Simulation summary

Within r²SCAN, diffusion of the O vacancy along the (110) twin boundary in monoclinic HfO2 (charge +2) (remark: this method missed its lab check; no finite-size charge correction) is found to have a migration barrier (along [001]) of 0.82 eV, a migration barrier (in the plane, perpendicular to [001]) of 0.85 eV and a migration barrier in the easiest direction minus the bulk's of 0.01 eV.

Ga migration by the vacancy mechanism in TiSi (Pnma) (on Si's site, paired with a vacancy of Si, axes b < c < a) was studied in r²SCAN (remark: not checked against measurements; activation energies built on it missed their lab check), where its migration barrier (along [100]) equals 2.98 eV, its upper bound on the migration barrier (in all three dimensions) equals 3.09 eV and its top of the highest hop in which the guest moves (above the lowest guest-vacancy pair) equals 2.88 eV.

Within PBEsol on r²SCAN geometries, Ag hopping between interstitial positions in ZrC (zirconium(IV) carbide) (Fm-3m) (remark: not checked against measurements) is found to have a migration barrier (in all three dimensions) of 2.89 eV, a solution energy at the highest saddle (against bulk Ag) of 9.80 eV, an energy of the true interstitial above the lowest form, where it takes a host atom's site of 2.00 eV and a migration barrier as a true interstitial, never resting on a host atom's site of 0.89 eV.

Within PBEsol on r²SCAN geometries, vacancy-mediated migration of Hf in RuSi (ruthenium monosilicide) (Pm-3m) (on Ru's site, paired with a vacancy of Ru) (remark: not checked against measurements; an upper bound; activation energies built on it missed their lab check) is found to have a migration barrier (in all three dimensions) of 3.55 eV and a top of the highest hop in which the guest moves (above the lowest guest-vacancy pair) of 2.76 eV.

Within PBEsol on r²SCAN geometries, Ni migration by the interstitial mechanism in W2N (I41/amd) (remark: not checked against measurements; the host's order may not be its lowest; a lower, disordered structure isn't counted) is found to have a migration barrier (in all three dimensions) of 2.57 eV and a solution energy at the highest saddle (against bulk Ni) of 5.46 eV.

Within RPBE on r²SCAN geometries, Ga hopping between interstitial positions in Ni2Si (dinickel silicide) (Pnma) (axes b < a < c) (remark: not checked against measurements; a lower path may be missing) is found to have a migration barrier (along [010]) of 1.08 eV, a migration barrier (in all three dimensions) of 1.27 eV, a solution energy at the highest saddle (against bulk Ga) of 4.44 eV and a migration barrier as a true interstitial, never resting on a host atom's site of 0.50 eV.

Within RPBE on r²SCAN geometries, vacancy-mediated migration of Sc in Rh (elemental rhodium) (Fm-3m) (on Rh's site, paired with a vacancy of Rh) (remark: not checked against measurements) is found to have a migration barrier (in all three dimensions) of 1.64 eV, a top of the highest hop in which the guest moves (above the lowest guest-vacancy pair) of 0.62 eV and a solute-vacancy binding energy (positive if they attract) of 0.15 eV.

Vacancy-mediated migration of In in Mo2C (molybdenum hemicarbide) (Pbcn) (on Mo's site, paired with a vacancy of Mo, axes a < c < b) was studied in PBEsol on r²SCAN geometries (remark: not checked against measurements; activation energies built on it missed their lab check), where its migration barrier (in all three dimensions) equals 3.26 eV and its top of the highest hop in which the guest moves (above the lowest guest-vacancy pair) equals 0.99 eV.

Within RPBE on r²SCAN geometries, Ga migration by the vacancy mechanism in NbB2 (P6/mmm) (on Nb's site, paired with a vacancy of Nb) (remark: not checked against measurements; activation energies built on it missed their lab check) is found to have a migration barrier (within the (001) plane) of 4.44 eV, a upper bound on the migration barrier (in all three dimensions) of 7.76 eV and a top of the highest hop in which the guest moves (above the lowest guest-vacancy pair) of 4.44 eV.

Within r²SCAN, Re migration by the interstitial mechanism in MoC (P-6m2) (remark: not checked against measurements) is found to have a migration barrier (within the (001) plane) of 2.38 eV, a upper bound on the migration barrier (in all three dimensions) of 3.56 eV, a solution energy at the highest saddle (against bulk Re) of 11.59 eV, an energy of the true interstitial above the lowest form, where it takes a host atom's site of 0.18 eV and a migration barrier as a true interstitial, never resting on a host atom's site of 2.20 eV.

diffusion of the pair of substitutional P and a vacancy on Al sites along the Σ5 (310)[001] symmetric tilt grain boundary in CsCl-type IrAl was studied in RPBE (remark: not checked against measurements; a path might leave an antisite behind), where its migration barrier (along [1-30]) equals 3.87 eV, its migration barrier in the easiest direction minus the bulk's equals -0.91 eV and its migration barrier in the easiest direction minus the bulk's, plus the segregation energy equals -2.41 eV.

C migration by the interstitial mechanism in rhombohedral LaAlO3 (R-3c) (path: the lowest for long-range travel, charge -2) was studied in HSE06 (remark: not checked against measurements), where its migration barrier equals 2.26 eV.

La migration by the vacancy mechanism in Ru2Al3 (I4/mmm) (on Al's site, paired with a vacancy of Al) was studied in RPBE on r²SCAN geometries (remark: not checked against measurements; activation energies built on it missed their lab check), where its migration barrier (within the (001) plane) equals 2.36 eV, its upper bound on the migration barrier (in all three dimensions) equals 4.14 eV and its top of the highest hop in which the guest moves (above the lowest guest-vacancy pair) equals 2.36 eV.

Within PBEsol, diffusion of the pair of substitutional B and a vacancy on Si sites along the Σ5 (310)[001] symmetric tilt grain boundary in fluorite CoSi2 (remark: not checked against measurements; a lower path may exist) is found to have a migration barrier (along [001]) of 2.71 eV, a migration barrier (along [1-30]) of 2.85 eV, a migration barrier in the easiest direction minus the bulk's of 1.21 eV and a migration barrier in the easiest direction minus the bulk's, plus the segregation energy of -1.18 eV.

Cu hopping between interstitial positions in Pd2Si (dipalladium silicide) (P-62m) was studied in PBEsol on r²SCAN geometries (remark: not checked against measurements; the whole cell distorts, so it may depend on the cell's size; a lower path may be missing), where its migration barrier (within the (001) plane) equals 2.08 eV, its migration barrier (in all three dimensions) equals 3.16 eV and its solution energy at the highest saddle (against bulk Cu) equals 2.53 eV.

Vacancy-mediated migration of Sb in Ti2AlC (P63/mmc) (on Al's site, paired with a vacancy of Al) was studied in RPBE on r²SCAN geometries (remark: not checked against measurements; activation energies built on it missed their lab check), where its migration barrier (within the (001) plane) equals 0.85 eV and its top of the highest hop in which the guest moves (above the lowest guest-vacancy pair) equals 0.74 eV.

Vacancy-mediated migration of Ga in ScAl (Pm-3m) (on Al's site, paired with a vacancy of Al) was studied in RPBE on r²SCAN geometries (remark: not checked against measurements; the whole cell distorts, so it may depend on the cell's size; an upper bound; activation energies built on it missed their lab check), where its migration barrier (in all three dimensions) equals 2.42 eV and its top of the highest hop in which the guest moves (above the lowest guest-vacancy pair) equals 2.06 eV.

Within r²SCAN, Ag migration by the vacancy mechanism in OsAl (Pm-3m) (on Al's site, paired with a vacancy of Al) (remark: not checked against measurements; an upper bound; activation energies built on it missed their lab check) is found to have a migration barrier (in all three dimensions) of 3.28 eV and a top of the highest hop in which the guest moves (above the lowest guest-vacancy pair) of 0.89 eV.

Within RPBE on r²SCAN geometries, Os migration by the vacancy mechanism in W2C (P-31m) (on W's site, paired with a vacancy of W) (remark: not checked against measurements; activation energies built on it missed their lab check) is found to have a migration barrier (along [001]) of 2.88 eV, a upper bound on the migration barrier (in all three dimensions) of 3.08 eV and a top of the highest hop in which the guest moves (above the lowest guest-vacancy pair) of 2.54 eV.

diffusion of the interstitial H along the coincidence interface of C54 TiSi2(001) with Ti-terminated TiN(111) (matched at 7:19 surface cells, rotated by 4.2°, TiN strained by -3.1% and -3.6%, with a the shortest axis and c the longest) was studied in RPBE (remark: the same calculation in r2SCAN missed its lab check; an idealized interface; the host has moments that may be an artifact; not relaxed in its magnetic state; the interface was relaxed in a higher electronic state), where its migration barrier (along [110]) equals 1.13 eV, its migration barrier (in the plane, perpendicular to [110]) equals 1.13 eV, its migration barrier in the easiest direction minus the bulk's equals 0.75 eV and its migration barrier in the easiest direction minus the bulk's, plus the segregation energy equals -0.26 eV.

Vacancy-mediated migration of Sn in VN (vanadium(III) nitride) (P-6m2) (on N's site, paired with a vacancy of N) was studied in optB86b-vdW on r²SCAN geometries (remark: not checked against measurements; a structure wasn't relaxed in its final electronic state; an upper bound; activation energies built on it missed their lab check), where its migration barrier (within the (001) plane) equals 3.62 eV, its upper bound on the migration barrier (in all three dimensions) equals 4.03 eV and its top of the highest hop in which the guest moves (above the lowest guest-vacancy pair) equals 2.41 eV.

Within optB86b-vdW on r²SCAN geometries, Mn migration by the vacancy mechanism in Ti2CN (I41/amd) (an ordered alloy, on Ti's site, paired with a vacancy of Ti) (remark: not checked against measurements; activation energies built on it missed their lab check) is found to have a migration barrier (in all three dimensions) of 4.03 eV and a top of the highest hop in which the guest moves (above the lowest guest-vacancy pair) of 3.02 eV.

Within r²SCAN, Sn hopping between interstitial positions in Mo3Si (trimolybdenum silicide) (Pm-3n) (remark: not checked against measurements) is found to have a migration barrier (in all three dimensions) of 3.32 eV, a solution energy at the highest saddle (against bulk Sn) of 10.92 eV, an energy of the true interstitial above the lowest form, where it takes a host atom's site of 2.07 eV and a migration barrier as a true interstitial, never resting on a host atom's site of 1.25 eV.

Within optB86b-vdW on r²SCAN geometries, vacancy-mediated migration of Sc in Nb2N (niobium subnitride) (P-31m) (on Nb's site, paired with a vacancy of Nb) (remark: not checked against measurements; activation energies built on it missed their lab check) is found to have a migration barrier (within the (001) plane) of 3.11 eV, a upper bound on the migration barrier (in all three dimensions) of 3.60 eV and a top of the highest hop in which the guest moves (above the lowest guest-vacancy pair) of 2.29 eV.

Ru hopping between interstitial positions in anatase (titanium(IV) oxide) (path: the lowest for long-range travel, charge +2) was studied in HSE06 (remark: not checked against measurements), where its migration barrier equals 1.70 eV, its migration volume (positive if pressure raises the barrier) equals 0.5 Å³, its slope of the migration barrier with tensile biaxial strain in the (001) plane equals -39 meV/%, its slope of the migration barrier with tensile strain under uniaxial stress along [100] (minimum over orientations) equals -78 meV/% and its slope of the migration barrier with tensile strain under uniaxial stress along [100] (maximum over orientations) equals 46 meV/%.

Within PBEsol on r²SCAN geometries, Nb hopping between interstitial positions in Ti5Si3 (pentatitanium trisilicide) (P63/mcm) (remark: not checked against measurements) is found to have a migration barrier (along [001]) of 0.82 eV, a migration barrier (in all three dimensions) of 3.38 eV, a solution energy at the highest saddle (against bulk Nb) of 3.53 eV, an energy of the true interstitial above the lowest form, where it takes a host atom's site of 0.28 eV and a migration barrier as a true interstitial, never resting on a host atom's site of 0.54 eV.

Ge hopping between interstitial positions in c-boron monoarsenide (path: the lowest for long-range travel, charge 0) was studied in PBEsol (remark: not checked against measurements), where its migration barrier equals 1.61 eV, its migration volume (positive if pressure raises the barrier) equals -2.8 Å³, its slope of the migration barrier with tensile biaxial strain in the (001) plane (minimum over orientations) equals -34 meV/%, its slope of the migration barrier with tensile biaxial strain in the (001) plane (maximum over orientations) equals 159 meV/%, its slope of the migration barrier with tensile strain under uniaxial stress along [110] (minimum over orientations) equals -42 meV/% and its slope of the migration barrier with tensile strain under uniaxial stress along [110] (maximum over orientations) equals 122 meV/%.

Ru hopping between interstitial positions in TiSi2 (titanium disilicide) (Cmcm) (axes a < c < b) was studied in RPBE on r²SCAN geometries (remark: not checked against measurements), where its migration barrier (along [100]) equals 3.12 eV, its upper bound on the migration barrier (within the (010) plane) equals 3.22 eV, its upper bound on the migration barrier (in all three dimensions) equals 4.32 eV and its solution energy at the highest saddle (against bulk Ru) equals 3.85 eV.

Within r²SCAN, vacancy-mediated migration of Pt in IrSi (iridium monosilicide) (Pnma) (on Ir's site, paired with a vacancy of Ir, axes b < a < c) (remark: not checked against measurements; an upper bound; activation energies built on it missed their lab check) is found to have a migration barrier (along [010]) of 3.08 eV, a upper bound on the migration barrier (in all three dimensions) of 3.23 eV and a top of the highest hop in which the guest moves (above the lowest guest-vacancy pair) of 2.80 eV.

diffusion of the O self-interstitial along the Σ13 (510)[001] symmetric tilt grain boundary in rock-salt MgO (charge -2) was studied in HSE06 (remark: the same calculation in r2SCAN missed its lab check; no finite-size charge correction; a carrier is delocalized, so it depends on the cell's size; not relaxed in its magnetic state; may depend on the cell's width), where its migration barrier (along [1-50]) equals 5.33 eV and its migration barrier in the easiest direction minus the bulk's equals 0.17 eV.

Within optB86b-vdW on r²SCAN geometries, vacancy-mediated migration of Cd in ZrB2 (zirconium boride) (P6/mmm) (on Zr's site, paired with a vacancy of Zr) (remark: not checked against measurements; activation energies built on it missed their lab check) is found to have a migration barrier (within the (001) plane) of 5.01 eV, a upper bound on the migration barrier (in all three dimensions) of 8.47 eV and a top of the highest hop in which the guest moves (above the lowest guest-vacancy pair) of 0.82 eV.

diffusion of the As interstitial or interstitialcy along the Σ5 (210)[001] symmetric tilt grain boundary in diamond-cubic Si (charge 0) was studied in PBEsol (remark: not checked against measurements; a filled level lies in the conduction band, so the defect's own charge may not be the cell's), where its migration barrier (along [001]) equals 0.48 eV, its migration barrier in the easiest direction minus the bulk's equals 0.24 eV and its migration barrier in the easiest direction minus the bulk's, plus the segregation energy equals -1.22 eV.